Calculated properties

| Compound | System | Theory | Remark | Domain wall energy (negative if stripe domains are favored) [meV/Å] | Maximum polar displacement within a domain as a fraction of the single-domain value |
|---|---|---|---|---|---|
| uncharged 180° domain wall in an NbOI2-type monolayer of NbOClI (Cl above, I below) | started between two pairs of chains, two walls per 2 cells | PBEsol | not checked against measurements; the wall may be at a saddle, and functionals differ widely | -0.04 | 0.99 |